Computed values

At the rev-vdW-DF2 level, SiH3Br adsorbed on the Si-terminated (112) surface of tetragonal MoSi2 shows a length of the Si–H bond in the adsorbed state of 1.49 Å and a length of the Si–Br bond in the adsorbed state of 2.26 Å.
According to r2SCAN+rVV10, the band of the antisymmetric N-H stretch of NH2 bonded to Si (2 modes per cell) at the reacting site after the step N-H* + Hf(NMe2)4 → N-Hf(NMe2)3* + HNMe2 on β-Si3N4(0001) with 6.0 NH2 and 6.0 NH per nm² (1.5 nm² cell) (remark: such values missed their lab check in r2SCAN+rVV10; the product may have lower forms) has an intensity-weighted band centre (harmonic) of 3589 1/cm, a band position with Morse anharmonic correction of 3430 1/cm and a harmonic vibrational frequency upon H-to-D isotopic substitution of 2645 1/cm.
At the HISS level, F_O in amorphous In-Ga-Zn-O (In:Ga:Zn = 1:1:2) (for E_F at the conduction band minimum and ½F2 and ½O2 reservoirs, at the oxygen site formerly bound to gallium at 1.80 and 1.88 Å and zinc at 1.96 Å) (remark: a learned potential made the glass; not checked against measurements; one site in one model) shows a defect formation energy E^f[X^q] for q = +1 of 0.34 eV and a defect formation energy E^f[X^q] for q = -1 of 0.66 eV.
At the B2GP-PLYP-D3(BJ)//ωB97X-D3(BJ) level, the gas-phase dissociation SnH3(NEt2) → SnH2(NEt2) + H (remark: not checked against measurements) shows a ΔE_diss(0 K) of 2.92 eV.
According to HSE06 at r2SCAN's lattice, the Al_{Si}–O_{i} center in 4H-CSi (4H polytype, charge state -1, point group Cs) has an O–C bond length at the defect of 1.403 Å.
According to r2SCAN+rVV10, B in place of Ga paired with Sc in place of Ga at the 180° domain wall on (10-10) in wurtzite GaN (the zigzag inversion boundary IDB*, charge 0, defect at (0.333, 0.667, 0) and (-0.333, 0.333, -0.5) of the non-polar parent's cell, one defect per 99 Å² of wall, wall moving held flat) (remark: not checked against measurements) has a highest overall energy barrier for domain-wall motion past the defect in the easier direction of 3.643 eV, an E_a for domain-wall motion past the defect (overall, hard direction) of 3.723 eV and a domain-wall motion barrier without the defect, for the same wall area of 3.439 eV.
According to scalar-relativistic Hartree-Fock, an isolated neutral Mg–Sr atom pair (state: lowest found, energy reference: free atoms) (remark: not checked against measurements) has a pair interaction energy at an interatomic distance of 1.1 Å of 72.53 eV, a pair interaction energy at an interatomic distance of 1.2 Å of 52.39 eV, a pair interaction energy at an interatomic distance of 1.3 Å of 37.70 eV, a pair interaction energy at an interatomic distance of 1.4 Å of 27.33 eV, a pair interaction energy at an interatomic distance of 1.5 Å of 20.11 eV and a pair interaction energy at an interatomic distance of 1.6 Å of 15.09 eV.
According to RPBE//r2SCAN+rVV10, palladium (111) surface, bare before adsorption, with 3.8 × 10¹⁴ H atoms/cm² adsorbed (surface area of 0.79 nm² per cell) (remark: its electronic state is in doubt; r2SCAN+rVV10 missed its lab check on level shifts; r2SCAN+rVV10's magnetism here may be an artefact) has a φ of 5.11 eV and a change in work function from the unmodified surface of 0.08 eV.
At the r2SCAN+rVV10 level, (Ca, Zr)-codoped w-AlN with Ca on 12.5% and Zr on 12.5% of cation sites (stress-free, single Al36Ca6Zr6N48 special quasirandom structure, collective polarization reversal through the hexagonal-BN-like intermediate) shows a V_TS per cation of 22.26 Å³, a c/a (TS) of 1.280 and a calculated band-gap energy (at the transition state) of 1.5 eV.
At the DFT-LDA level, wurtzite Al0.75Sc0.25N with As on 8.33% of the anion sites (stress-free, one quasi-random Al36Sc12N44As4 cell) (remark: the same calculation in r2SCAN+rVV10 missed its lab check) shows a kt² of 16.3 %.
According to HSE06 on r2SCAN geometries, a Ga atom (bonded to 4 O; 2.74 Å from the defect) at interstitial H (charge -1; as a hydroxyl; nearest metals Ga at 2.6 Å, Ga at 2.7 Å, Zn at 2.8 Å, In at 2.9 Å and In at 3.0 Å) in amorphous InGaZnO4 of low density (5.53 g/cm³) (remark: such values missed their lab check; a learned potential made the glass; metals trap two of the electrons, and in HSE06 such forms are almost never as stable as charge +1; includes a lasting rearrangement of the glass) has a ⁷¹Ga quadrupolar coupling constant C_Q of 15.5 MHz.
At the RPBE//rev-vdW-DF2 level, adsorbed CH2C(O)CHC(CH)O on Rh(111) with preadsorbed CO at 6.0 per nm² (in-plane cell area 1.01 nm²) (remark: the same calculation in rev-vdW-DF2 missed its lab check on clean surfaces) shows a ΔE_f (vs. CH4(g), H2O(g), H2(g)) of 8.74 eV and a weakening of adsorption relative to the clean surface (positive if weaker) of 0.86 eV.
At the LAK on r2SCAN geometries level, an O atom (bonded to 1 In and 2 Ga; 2.70 Å from the defect) at an O vacancy (charge +2; the missing O was bonded to 2 In and 1 Ga; nearest metals In at 2.2 Å, Ga at 2.3 Å, In at 2.6 Å, In at 3.0 Å and Ga at 3.4 Å) in amorphous In-Ga-Zn-O (In:Ga:Zn = 3:2:1) (remark: such values missed their lab check; a learned potential made the glass) shows a ¹⁷O quadrupolar coupling constant C_Q of 5.31 MHz.
At the TASK level, a C dangling bond (backed by three Si, a C adatom on the hollow site) near the interface of SiO2 on the polar faces of 4H-SiC (model 4) (0.4 Å into the amorphous SiO2 from interface 1, the Si face (0001) of 4H-SiC against SiO2) (remark: one site in one model; the same calculation in HSE06 missed its lab check) shows an E_t − E_v (0/-1), 4H-SiC of 1.71 eV.
At the rev-vdW-DF2 level, the band of the antisymmetric As-Cl stretch of Cl bonded to As (one mode per cell) at the reacting site after the step AsCl3(g) → AsCl2* + Cl* (at the two atoms of one dimer (bare Si and bare Si)) on otherwise Cl-covered Si(001)-2×1 (2.4 nm² cell) (remark: not checked against measurements; the product may have lower forms) shows an IR intensity per cell with the field normal to the surface of 0.9 km/mol.
At the ωB97M-V//ωB97X-D3(BJ) level, the reaction PtOF(g) + e⁻ → PtF⁺(g) + O(g) + 2e⁻ (remark: not checked against measurements; a ground state's spin is unsure) shows a reaction threshold energy from thermochemistry at 0 K of 13.96 eV.